DFT results

α-cristobalite-like CO2, (100) surface, 8.2 Å film; GGA-PBEsol; conduction band minimum below the vacuum level 4.33 eV
SeTeW (space group P63mc), 2D sheet, 3 layers; rVV10 (remark: doubtful); conduction band minimum below the vacuum level 5.25 eV
GeHfO4 (space group Cmmm), (100) surface, 13.1 Å film; HSE06@PBE; conduction band minimum below the vacuum level 6.54 eV
Tl2O (space group R-3m), sheet, 1 layer; rev-vdW-DF2; conduction band minimum below the vacuum level 4.17 eV